BaB2SnO6 in No. 148, Nb substitutional on Sn, 1 out of 4 by TASK => total magnetization of the cell 0.995 μB, maximum local spin moment 0.843 μB
Ba2Ag5BiS6 in C2/m, As substituting for S (next to 3 Ag, 2 Ba and 1 Bi), 8.33% As by DFT-HSE06 (remark: doubtful) => total magnetization of the cell 0.000 μB, maximum local spin moment 0.000 μB
Ba3Hf2O7 in No. 139, Lu substitutional on Hf, 1 out of 4 by WC (remark: doubtful: the moment doesn't fit the electron count, so bands are partly filled on this k-mesh) => total magnetization of the cell 0.557 μB, maximum local spin moment 0.089 μB
Cs2SnCl2I2 in No. 139, neutral Sn antisite on the I site, supercell size: 35 atoms by DFT-PBEsol => total magnetization of the cell 3.004 μB, maximum local spin moment 0.841 μB
In3Ga2Al3P8 in No. 6, neutral vacant P site (site 4 of 8), supercell size: 32 atoms by DFT-PBEsol (remark: doubtful) => total magnetization of the cell 0.491 μB, maximum local spin moment 0.045 μB
Ga2PAs in No. 115, neutral Ga antisite on the As site, supercell size: 32 atoms by DFT (LDA) (remark: doubtful) => total magnetization of the cell 0.000 μB
SnS2 in No. 227, Fe substitutional on Sn, with 25% iron by BEEF-vdW => total magnetization of the cell 2 μB, maximum local spin moment 1.812 μB
In2Al5P4Sb3 in No. 8, Sn substitutional on In (next to 4 P), with 10% tin by DFT-PBEsol => total magnetization of the cell 0.990 μB, maximum local spin moment 0.123 μB
Zn2SnSiN4 in No. 82, neutral Zn antisite on the Si site, supercell size: 40 atoms by DFT-HSE06 (remark: doubtful) => total magnetization of the cell 0.250 μB, maximum local spin moment 0.037 μB
YInSe3 in No. 156, Sb substitutional on Se (next to 1 In), 1 out of 27 by DFT (LDA) => total magnetization of the cell 1.063 μB, maximum local spin moment 0.615 μB
TiBiSe2 in No. 187, neutral Ti antisite on the Bi site, supercell size: 36 atoms by DFT-r2SCAN (remark: doubtful) => total magnetization of the cell 8.98 μB
K2HSBr in No. 11, Ba substitutional on K (7-fold site), 1 out of 12 by DFT-PBEsol (remark: doubtful: the moment doesn't fit the electron count, so bands are partly filled on this k-mesh) => total magnetization of the cell 0.889 μB, maximum local spin moment 0.074 μB
K2NiF4-type Ca2SiO4 in No. 139, Ti substitutional on Ca, 1 out of 10 by DFT-r2SCAN => total magnetization of the cell 2 μB, maximum local spin moment 1.444 μB
In7GaTe3Se5 in P3m1, neutral Te-on-In antisite (site 2 of 7), 48-atom cell by MS1 => total magnetization of the cell 1 μB, maximum local spin moment 0.289 μB
LiSbF6 in No. 148, Zn substitutional on Li, 1 out of 4 by DFT-r2SCAN (remark: doubtful) => total magnetization of the cell 0.407 μB, maximum local spin moment 0.027 μB
orthorhombic SiSe2 in Ibam, Ru substituting for Si, 1 in 12 by DFT-PBEsol => total magnetization of the cell 2 μB, maximum local spin moment 1.156 μB